| Formula | Symmetry | Method | Remark | Result |
|---|---|---|---|---|
| CuC2N3 | Cmcm | LDA+U | - | mean electronic relative permittivity 4.044; long-wavelength refractive index (mean over directions) 2.011 |
| Br1 Cl1 In2 O8 Sb4 | I4/mmm | DFT (PBEsol) | - | mean electronic relative permittivity 6.482; onset of strong absorption (10 per μm) 2.926 eV; reflectance at 589 nm 23.06 %; refractive index at 589 nm 2.846; extinction coefficient at 589 nm 0.075; refractive index at 193 nm 1.680 |
| BaCuAsS4 | I-4 | DFT (PBEsol) | doubtful | mean electronic relative permittivity 7.507; long-wavelength refractive index (mean over directions) 2.740 |
| Sr2AsBr | I41/amd | SOGGA | doubtful | mean electronic relative permittivity 6.956; long-wavelength refractive index (mean over directions) 2.637 |
| Ag1 Nb3 O8 | Cm | DFT (PBEsol) | - | mean electronic relative permittivity 5.564; long-wavelength refractive index (mean over directions) 2.359 |
| Al2 Cu2 Se1 Te3 | C2 | GAM | doubtful | mean electronic relative permittivity 8.827; long-wavelength refractive index (mean over directions) 2.971 |
| Al2 In1 P2 Sb1 | I-4m2 | DFT (PBEsol) | doubtful | mean electronic relative permittivity 10.69; long-wavelength refractive index (mean over directions) 3.269 |
| RbLiCl2 | P4/nmm | DFT (PBEsol) | - | mean electronic relative permittivity 2.617; long-wavelength refractive index (mean over directions) 1.618 |
| Hg1 Mg1 Te4 Zn2 | I-4 | DFT (PBEsol) | doubtful | mean electronic relative permittivity 9.296; long-wavelength refractive index (mean over directions) 3.049 |
| Bi1 Cu1 F2 S1 | Cmcm | DFT (PBEsol) | - | mean electronic relative permittivity 6.237; long-wavelength refractive index (mean over directions) 2.497 |
| H12 Li1 Na3 O24 Si8 | P1 | DFT (PBEsol) | doubtful: the cell isn't fully relaxed | mean electronic relative permittivity 2.422; long-wavelength refractive index (mean over directions) 1.556 |
| Cs1 Na2 S4 Ta1 | I-42m | DFT (PBEsol) | - | mean electronic relative permittivity 3.911; long-wavelength refractive index (mean over directions) 1.978; birefringence (extraordinary less ordinary index) 0.036 |
| Al1 Ga1 In1 N4 Sc1 | Pm | DFT (PBEsol) | - | mean electronic relative permittivity 6.284; long-wavelength refractive index (mean over directions) 2.507 |
| Hg1 K1 Sn1 Te4 Tl1 | I222 | DFT (PBEsol) | doubtful | mean electronic relative permittivity 14.78; long-wavelength refractive index (mean over directions) 3.845 |
| Cl1 I2 Li2 Tl1 | I-42m | DFT (PBEsol) | - | mean electronic relative permittivity 4.145; long-wavelength refractive index (mean over directions) 2.036 |
| Mg6Se2STe3 | P31m | DFT (PBEsol) | - | mean electronic relative permittivity 5.188; long-wavelength refractive index (mean over directions) 2.278 |
| antifluorite lithium sulfide | Fm-3m | DFT (PBEsol) | - | mean electronic relative permittivity 3.976; long-wavelength refractive index (mean over directions) 1.994; birefringence (extraordinary less ordinary index) 0.000 |
| Fr2 O4 Ta1 Tl1 | Imm2 | r²SCAN+D3(BJ)-ATM | - | mean electronic relative permittivity 3.404; long-wavelength refractive index (mean over directions) 1.845 |
| Br4 I2 Rb2 Ti1 | C2/m | DFT (PBEsol) | doubtful | mean electronic relative permittivity 5.029; long-wavelength refractive index (mean over directions) 2.243 |
| MgBeZnTe3 | P3m1 | DFT (LDA) | - | mean electronic relative permittivity 7.328; long-wavelength refractive index (mean over directions) 2.707 |
| O6 Pb1 Sr2 Zr1 | R3 | DFT (r2SCAN) | doubtful | mean electronic relative permittivity 4.528; long-wavelength refractive index (mean over directions) 2.128; birefringence (extraordinary less ordinary index) -0.035 |
| Cs1 Na2 S3 Se1 Ta1 | Cm | DFT (PBEsol) | - | mean electronic relative permittivity 4.082; long-wavelength refractive index (mean over directions) 2.021 |
| C4 Mg3 N8 Zn1 | R-3m | DFT (PBEsol) | - | mean electronic relative permittivity 3.798; long-wavelength refractive index (mean over directions) 1.949; birefringence (extraordinary less ordinary index) 0.628 |
| Cd1 Ga4 O7 | C2/c | GAM | - | mean electronic relative permittivity 3.490; long-wavelength refractive index (mean over directions) 1.868 |